Calculated properties

monoclinic RbGeH3 in P21/m; r²SCAN; electron effective mass m* 0.64 mₑ
tetragonal Gd2MoO6 in I-42m; r²SCAN; electron effective mass m* 3.50 mₑ
monoclinic AlTeS3 in P21/c; r²SCAN+rVV10; electron effective mass m* 0.25 mₑ
monoclinic C8H10N4 in P21/c; r²SCAN+rVV10; electron effective mass m* 2.70 mₑ
trigonal LiCdSBr in P3m1; r²SCAN+rVV10; electron effective mass m* 0.24 mₑ
monoclinic Ag3Mg2RuO6 in C2/m; r²SCAN; electron effective mass m* 2.20 mₑ
triclinic C6H8O4Zn in P-1; r²SCAN+rVV10; electron effective mass m* 4.60 mₑ
monoclinic NaNd2OsO6 in P21/c; r²SCAN; electron effective mass m* 4.30 mₑ
NaCa2CrCl8 in P2/m; r²SCAN+U+rVV10; electron effective mass m* 21.00 mₑ
orthorhombic FrCdCmSe3 in Cmcm; r²SCAN+rVV10; electron effective mass m* 0.30 mₑ
triclinic InTiF6 in P-1; r²SCAN+U; electron effective mass m* 3.30 mₑ
orthorhombic Ce2AcCuN4 in Cmcm; r²SCAN; electron effective mass m* 9.60 mₑ
triclinic KBiMn2Cl8 in P-1; r²SCAN+U+rVV10; electron effective mass m* 2.30 mₑ
triclinic C20H40CoN4O12 in P-1; r²SCAN+rVV10; electron effective mass m* 17.00 mₑ
monoclinic KTl2GaI4 in P2/m; r²SCAN+rVV10; electron effective mass m* 0.33 mₑ
monoclinic ordered Cs0.5Rb0.5SeH in Pm; r²SCAN+rVV10; electron effective mass m* 0.38 mₑ
trigonal Rb2Pb2Ge2O7 in P-3m1; r²SCAN; electron effective mass m* 0.62 mₑ
hexagonal TmYH2Br4 in P-6m2; r²SCAN+rVV10; electron effective mass m* 1.70 mₑ
Er(HSO4)3 in P21/c; r²SCAN; electron effective mass m* 2.10 mₑ
C12H16N2 in P21/c; r²SCAN+rVV10; electron effective mass m* 14.00 mₑ
rhombohedral MgMoF6 in R-3; r²SCAN+U; electron effective mass m* 35.00 mₑ
orthorhombic Ba2GaSbS5 in Cmc21; r²SCAN+rVV10; electron effective mass m* 0.39 mₑ
C18H10Cl2 in P-1; r²SCAN+rVV10; electron effective mass m* 9.20 mₑ
orthorhombic Ba2HgSb2 in Cmc21; r²SCAN+rVV10; electron effective mass m* 0.16 mₑ